Pb2BiNbO6 (Amm2)
functional: r²SCAN+rVV10
effective mass of electrons: 0.56 m_0

ordered Mo0.5W0.5O3 (#38), (001) in-plane biaxial strain of +1.6%, no out-of-plane cell relaxation
functional: DFT-PBEsol
effective mass of electrons: 0.42 m_0